DFT results

formula, space group, functional, remark, energy of mixing from RuO2 and WO2 in the P42/mnm structure [meV/atom]
RuW3O8, Immm, PET-OMAD-S (machine-learned potential), doubtful: the cell and its end members may not have kept one structure, -75.41